a-InGaZnO (In:Ga:Zn = 2:3:1), Zn atom (bonded to 4 O at 1.91 to 2.11 Å), defect-free, quenched sample 2 by r2SCAN with semicore states (remark: such values missed their lab check; a learned potential made the glass) => quadrupole coupling C_Q of ⁶⁷Zn 15.9 MHz